{"formula": "cubic Mg3BeTe4", "sg": "P-43m", "xc": "PBEsol+U+D3(BJ)-ATM", "maximum zone-centre phonon frequency ω_max of the modelled cell [1/cm]": 427.9}